Computed values

r2SCAN meta-GGA predicts that the Ba2CoMoO6(111) surface (Fm-3m, #225) has an E_ads(H) from r2SCAN of -0.50 eV, a r2SCAN-calculated adsorption energy E_ads for OH of -0.799 eV and a ΔE(H*) − ΔE(OH*) computed with r2SCAN of 0.30 eV.
r2SCAN meta-GGA predicts that SrNi2Ga5 (Immm) has an E_ads(H) from r2SCAN of -0.40 eV, a r2SCAN-calculated adsorption energy E_ads for CO of -2.005 eV and a ΔE(H*) − ΔE(CO*) computed with r2SCAN of 1.61 eV.
r2SCAN meta-GGA gives NaNi6Ge4 (R-3m, #166) (slab: large) an E_ads(H) from r2SCAN of -0.799 eV, a r2SCAN-calculated adsorption energy E_ads for CO of -1.92 eV and a ΔE(H*) − ΔE(CO*) computed with r2SCAN of 1.12 eV.
r2SCAN meta-GGA predicts that the (001) surface of Mn2Pd3 (I4/mmm) has an E_ads(H) from r2SCAN of -0.27 eV, an E_ads(S) from r2SCAN of -1.518 eV and a r2SCAN-calculated ΔΔE_ads(H − S) of 1.25 eV.